| Crystal | Symmetry | Functional | Remark | Result |
|---|---|---|---|---|
| Hf$_2$NiSi$_2$ | C2/m | r2SCAN meta-GGA | - | minimum first-shell coordination distance d$_{min}$ of Ni 2.255 Å; longest center-to-vertex distance in the Ni coordination polyhedron 2.402 Å |
| Ba$_9$Te$_2$SeC$_9$ | P$\bar{6}$2m | SevenNet-l3i5 (machine-learned potential) | - | B$_0$ 31 GPa |
| ZrMoN$_2$ | P4/mmm | RPA@PBEsol | doubtful: it includes the strain energy of another functional's geometry | enthalpy of formation -0.9 eV per atom |
| La$_6$Sb$_3$PSe$_2$ | C2/m | HSE06 hybrid DFT | - | volume per atom 31 A^3/atom |
| SrCaFeH6 | F-43m | HSE06 hybrid DFT | - | volume per atom 10 A^3/atom |
| rutile-type tantalum dioxide | - | HSE06 hybrid DFT | - | average DOS within approximately ±0.2 eV of the Fermi level 0.286 states/eV per atom |
| CaHfSiO$_5$ | C2/c | MS2 | - | computed band-gap energy 5.3 eV |
| IrNi$_2$AgO$_6$ | R3 | DFT (PBEsol) | - | net spin moment 0.1 Bohr magnetons per atom |